Calculated properties

Crystal & Symmetry & Case & Theory & Remark & Result & experimental value \\
\hline
tetragonal MnAgAl2 & P4/mmm & - & GGA-PBEsol & - & magnetic moment per atom 0.51 μB/atom & - \\
tetragonal Sc2TaVO8 & I-4 & - & vdW-DF2 & doubtful: it includes the strain energy of another functional's geometry & formation enthalpy -3.34 eV per atom & - \\
orthorhombic BaSrTiSnO6 & Pmmm & - & r²SCAN & - & minimum optical phonon frequency ω_min at the Γ point (imaginary modes negative) -222.5 1/cm & - \\
trigonal Ga3ScAl2N6 & P31m & - & PET-OMat-S (machine-learned potential) & - & arithmetic mean of the Voigt and Reuss shear moduli 92.46 GPa; modulus of elasticity (Hill average) 234.6 GPa; C11 306.9 GPa; C12 121.3 GPa; C13 94.67 GPa; C33 289.0 GPa & - \\
sulvanite copper niobium sulfide & - & +2% uniaxial deformation along [001], cell otherwise fixed & r²SCAN & - & elastic strain energy 2.220 meV/atom; tension-positive uniaxial stress 1.913 GPa & - \\
monoclinic Co4Cu & Cm & under uniaxial strain of -3% in the [100] direction & MEAM (force field) & - & atomic volume 11.2 Å³ per atom & - \\
CrMoN2 & P63/mmc & +1.2% biaxial strain in the (0001) plane & optB88-vdW & - & atomic volume 9.3 Å³ per atom & - \\
orthorhombic GeTiO3 & Amm2 & - & HSEsol & - & calculated minimum direct band gap 3.465 eV & - \\
CV2 & P-3m1 & +2.25% biaxial strain in the (0001) plane & GGA-PBEsol & - & calculated band gap 0.00 eV & unstrained VC0.5 (alloy, orthorhombic, Pbcn): band gap 0 eV (a metal, no gap) \\
silicon-XII & - & (0001) biaxial strain, ε = -2% & GGA-PBE & - & minimum optical phonon frequency ω_min at the Γ point (imaginary modes negative) 118.7 1/cm & - \\
hexagonal LaRhIn & P-62m & - & GGA-PBE & - & formation enthalpy -0.72 eV per atom & - \\
monoclinic aluminium sulfide & Cc & - & PET-OMat-S (machine-learned potential) & - & atomic volume 22.5 Å³ per atom & - \\
In2TeSe & - & 2D sheet & HSE06@PBE & - & calculated band gap 1.72 eV & - \\
monoclinic Ga3AlSbPAs2 & Pm & (001) biaxial strain, ε = +1.5% & GGA-PBEsol & - & maximum first-shell Al–neighbour separation r_max 2.500 angstrom; relative change in the (001) interplanar spacing -0.794 % & - \\
tetragonal NiCuAl & I4mm & (100) biaxial strain, ε = +2% & PET-OMat-S (machine-learned potential) & - & atomic volume 12.1 Å³ per atom & - \\
monoclinic HgZnGa4S8 & C2 & P = 1.5 GPa & GGA-PBE & - & maximum first-shell S–neighbour separation r_max 2.546 angstrom; ΔV/V -3.343 % & - \\
trigonal In2GaSbAs2 & P3m1 & under uniaxial strain of -1.6% in the [0001] direction & GGA-PBEsol & - & a 4.327 angstrom; lattice constant c 10.46 angstrom; ρ 5.590 g/cc; avg. NN distance rNN 2.604 angstrom; shortest As–neighbor distance in the first coordination shell 2.583 angstrom; maximum first-shell As–neighbour separation r_max 2.637 angstrom & - \\
tetragonal InGa2Al5N8 & P-42m & -1.5% biaxial (001) strain at constant perpendicular cell length & GGA-PBE & - & elastic strain energy 6.845 meV/atom; ⟨σ∥⟩ (tension positive) -6.352 GPa & - \\
Ga3SbS4 & I4/mmm & -1.5% biaxial strain in the (001) plane & GGA-PBE & - & elastic strain energy 3.937 meV/atom; ⟨σ∥⟩ (tension positive) -2.060 GPa & - \\
Hf5NbC3N3 & P3m1 & - & GGA-PBE & - & atomic volume 11.9 Å³ per atom & - \\
orthorhombic Hf3ZrN2 & Amm2 & - & GGA-PBEsol & - & formation enthalpy -1.36 eV per atom & - \\
tetragonal SrMn2BiO6 & I4mm & under uniaxial strain of -3.6% in the [100] direction & r²SCAN & - & magnetic moment per atom 0.70 μB/atom & - \\
rhombohedral TiSiC2 & R3m & - & GGA-PBEsol & - & mh* (harmonic average over directions) 1.396 mₑ; arithmetic mean of the Voigt and Reuss shear moduli 63.99 GPa; modulus of elasticity (Hill average) 172.6 GPa; C11 349.3 GPa; C12 113.6 GPa & - \\
rhombohedral TiGaO3 & R3c & - & r²SCAN & - & magnetic moment per atom 0.20 μB/atom & - \\
Zr4TiC2N3 & I4/mmm & - & SevenNet-0 (machine-learned potential) & - & formation enthalpy -1.38 eV per atom & - \\
orthorhombic Al2SeS & Pmn2_1 & - & GGA-PBE & - & mh* (harmonic average over directions) 1.032 mₑ & - \\
Fe2Se3O9 & P63/m & +3% uniaxial strain along [0001] & r²SCAN & not the ground state; doubtful & mh* (harmonic average over directions) 3.304 mₑ & - \\
orthorhombic Co2PtPd3Ni6 & Pmm2 & - & EAM (force field) & - & bulk modulus B 177 GPa & - \\
trigonal CaCd2As2 & P-3m1 & (0001) biaxial strain, ε = -1.5% & PBE0 & - & calculated minimum direct band gap 1.500 eV & - \\
BaCaZr2O6 & P4/mmm & - & WC & doubtful: it includes the strain energy of another functional's geometry & formation enthalpy -3.42 eV per atom & - \\
A15 Nb3Rh & - & - & vdW-DF-cx & - & density of states within about 0.2 eV of the Fermi energy 0.786 states/eV per atom & - \\
tetragonal MnFeNi6 & P4/mmm & (100) biaxial strain, ε = +1.5% & GGA-PBEsol & - & magnetic moment per atom 1.20 μB/atom & - \\